Calculated properties

When tetrakis(dimethylamido)hafnium adsorbed on a full inhibitor layer of (dimethylamino)dimethyl(octyl)silane (bound by SiMe2(nOct)(NMe2) → SiC12H28N* + ½ H2; 1.9 per nm²), less one molecule per cell, on clean Ru(0001) surface (1.57 nm² supercell) is calculated with transition-state theory on r2SCAN+rVV10 (remark: not checked against measurements; a better pose may have been missed; the reference layer relaxed to a lower form; with estimated vibrations), the activation energy of non-dissociative desorption at 250 °C (Arrhenius) is 1.12 eV, the log₁₀ of the Arrhenius prefactor for desorption of the intact molecule, in s⁻¹, at 250 °C is 19.1, the log10 k_des (k_des in s⁻¹) for desorption of the intact molecule at 150 °C is 5.8, the log10 k_des (k_des in s⁻¹) for desorption of the intact molecule at 250 °C is 8.3 and the log10 k_des (k_des in s⁻¹) for desorption of the intact molecule at 350 °C is 10.0. We ran transition-state theory on r2SCAN+rVV10 on the reaction Zr(NMe2)4 → C8H23N4Zr* + H* (by C-H scission; Zr(NMe2)4 = tetrakis(dimethylamido)zirconium) at a full inhibitor layer of butanethiol (bound by BuSH → C4H9S* + ½ H2; 6.1 per nm²) on clean W(110) surface (supercell area 1.48 nm², p_gas = 10 Pa) (remark: not checked against measurements; from a constrained structure, not a true saddle; with estimated vibrations) and found that its Arrhenius Ea of the reaction from the adsorbed state at 250 °C is 6.73 eV, its log10 of the prefactor of the reaction from the adsorbed state in s⁻¹ at 250 °C is 8.0, its log10 of the rate constant from the adsorbed state in s⁻¹ at 250 °C is -56.9 and its log10 of the reactive sticking probability at 250 °C is -72.4. We ran HSE06-D3(BJ)//r2SCAN+rVV10 on the reaction CoCp2 → Co(C5H5)* + C5H5* (CoCp2 = bis(cyclopentadienyl)cobalt) on amorphous HfO2 with 6.7 OH per nm² (1.19 nm² cell) (remark: r2SCAN+rVV10 missed its lab check on barriers; a lower path may exist; a spin crossing wasn't calculated; a structure isn't fully relaxed; its electronic state is in doubt; one patch of a glass that a learned potential made; the path was followed in a higher electronic state; the saddle covers only part of the step) and found that its activation barrier relative to the adsorbed state is 1.32 eV and its transition-state energy relative to the separated reactants is 0.05 eV. We ran RPBE//r2SCAN+rVV10 on the reaction Mn(iPr-amd)2 → C16H33MnN4* + H* (by C-H scission; Mn(iPr-amd)2 = bis(N,N'-diisopropylacetamidinato)manganese) on bare Cu(111) (1.48 nm² cell) (remark: not checked against measurements) and found that its energy of the adsorbed products relative to the separated reactants, with surface annealing is 1.79 eV. We ran r2SCAN+rVV10 on the reaction C5H7O2* + H2O → Hacac + OH* at a full inhibitor layer of acetylacetone (enol) (bound by Hacac → C5H7O2* + H*; 2.6 per nm²) on bare C54-TiSi2(001) (1.57 nm² cell) (remark: this method missed its lab check on layers' densities and losses; includes a rearrangement of the surface; the slab has a lower form) and found that its activation barrier relative to the adsorbed state is 0.60 eV. We ran transition-state theory on optB88-vdW//r2SCAN+rVV10 on HfCl4 adsorbed on a full inhibitor layer of 3-hexyne (bound by hexyne → C6H9* + ½ H2; 3.2 per nm²), less one molecule per cell, on clean c-TaN(100), distorted (1.54 nm² supercell) (remark: not checked against measurements; it binds more strongly between the inhibitors; its electronic state is in doubt; the ideal slab's distortion is peculiar to this cell; with estimated vibrations) and found that its activation energy of non-dissociative desorption at 250 °C (Arrhenius) is 1.03 eV, its log10 k_des (k_des in s⁻¹) for desorption of the intact molecule at 150 °C is 5.7, its log10 k_des (k_des in s⁻¹) for desorption of the intact molecule at 250 °C is 8.0 and its log10 k_des (k_des in s⁻¹) for desorption of the intact molecule at 350 °C is 9.6. We ran transition-state theory on optB88-vdW//r2SCAN+rVV10 on HfCl4 adsorbed on a full inhibitor layer of bis(dimethylamino)dimethylsilane (bound by SiMe2(NMe2)2 + H* → SiC4H12N* + C2H7N; 1.8 per nm²) on amorphous Al2O3 with 7.2 OH per nm² (1.11 nm² cell, gas at 10 Pa) (remark: not checked against measurements; one patch of a glass that a learned potential made; the slab has a lower form; with estimated vibrations) and found that its log10 of the equilibrium site occupancy (fraction of sites) by the intact molecule at 250 °C, neglecting reactions is -1.5. We ran transition-state theory on ωB97M-V//r2SCAN+rVV10 on HfCl4 adsorbed on alpha-cristobalite SiO2(101) with 4.9 surface OCH3 sites/nm² (supercell area 1.63 nm², p_gas = 10 Pa) (remark: not checked against measurements) and found that its log10 of the equilibrium site occupancy (fraction of sites) by the intact molecule at 250 °C, neglecting reactions is -2.3.